Calculated properties

Q: What does r²SCAN give for B2Fe5Si (I4/mcm)?
A: The main component Vzz of the EFG tensor at Si is 1.13 ×10²¹ V/m², the electric field gradient asymmetry η at the silicon nucleus is 0.00, the main component Vzz of the EFG tensor at B is 0.17 ×10²¹ V/m², the electric field gradient asymmetry η at the boron nucleus is 0.18, the absolute value of the nuclear quadrupole coupling constant of boron is 0.172 MHz and the highest zero-field quadrupole resonance frequency of the B nuclei is 0.086 MHz.

Q: What does r²SCAN give for Ga2LaRhRu (I-4m2)?
A: The main component Vzz of the EFG tensor at La is -15.2 ×10²¹ V/m², the electric field gradient asymmetry η at the lanthanum nucleus is 0.00, the absolute value of the nuclear quadrupole coupling constant of lanthanum is 75.9 MHz, the highest zero-field quadrupole resonance frequency of the La nuclei is 16.3 MHz, the main component Vzz of the EFG tensor at Ru is 7.28 ×10²¹ V/m² and the electric field gradient asymmetry η at the ruthenium nucleus is 0.00.

Task: estimate the r²SCAN+U result for Na3LaMn3O3(AsO4)3 (P63/m).
Answer: main component Vzz of the EFG tensor at As -7.17 ×10²¹ V/m², electric field gradient asymmetry η at the arsenic nucleus 0.21, absolute value of the nuclear quadrupole coupling constant of arsenic 53.9 MHz and highest zero-field quadrupole resonance frequency of the As nuclei 27.1 MHz

Q: What does r²SCAN give for BaIrO3 (P6_3mc)?
A: The main component Vzz of the EFG tensor at Ba is 8.78 ×10²¹ V/m², the electric field gradient asymmetry η at the barium nucleus is 0.00, the absolute value of the nuclear quadrupole coupling constant of barium is 50.1 MHz, the highest zero-field quadrupole resonance frequency of the Ba nuclei is 25.0 MHz, the main component Vzz of the EFG tensor at O is -10.4 ×10²¹ V/m² and the electric field gradient asymmetry η at the oxygen nucleus is 0.08.

Q: What does r²SCAN give for As2CrLa2O2Pd (P-4m2)?
A: The main component Vzz of the EFG tensor at La is 6.75 ×10²¹ V/m², the electric field gradient asymmetry η at the lanthanum nucleus is 0.26, the absolute value of the nuclear quadrupole coupling constant of lanthanum is 33.6 MHz, the highest zero-field quadrupole resonance frequency of the La nuclei is 7.16 MHz, the main component Vzz of the EFG tensor at Cr is 0.53 ×10²¹ V/m² and the electric field gradient asymmetry η at the chromium nucleus is 0.00.

Task: estimate the r²SCAN result for YSc2CuAl3Ge2 (Amm2).
Answer: main component Vzz of the EFG tensor at Cu -1.69 ×10²¹ V/m², electric field gradient asymmetry η at the copper nucleus 0.32, absolute value of the nuclear quadrupole coupling constant of copper 8.97 MHz, highest zero-field quadrupole resonance frequency of the Cu nuclei 4.56 MHz, main component Vzz of the EFG tensor at Ge -7.91 ×10²¹ V/m² and electric field gradient asymmetry η at the germanium nucleus 0.29

Task: estimate the r²SCAN result for Fe2Pd8Bi (C2/m).
Answer: main component Vzz of the EFG tensor at Fe -1.58 ×10²¹ V/m², electric field gradient asymmetry η at the iron nucleus 0.16, main component Vzz of the EFG tensor at Bi -22.7 ×10²¹ V/m², electric field gradient asymmetry η at the bismuth nucleus 0.19, absolute value of the nuclear quadrupole coupling constant of bismuth 232 MHz and highest zero-field quadrupole resonance frequency of the Bi nuclei 38.5 MHz

Task: estimate the r²SCAN+U+rVV10 result for RbCdFe2Br8 (C2/m).
Answer: main component Vzz of the EFG tensor at Fe 11.0 ×10²¹ V/m² and electric field gradient asymmetry η at the iron nucleus 0.30